First-principles data

PBE+D3(BJ) run on antimony phosphate (SbPO₄) (P2₁/m, #11), 2D sheet, number of layers: 2 finished: conduction band minimum below the vacuum level = 2.41 eV
PBE run on boron nitride (BN) (P6̄m2, #187), 2D sheet, number of layers: 4 (remark: doubtful) finished: conduction band minimum below the vacuum level = 1.50 eV; vs measured: BN (cubic, F-43m): electron affinity = -0.3 eV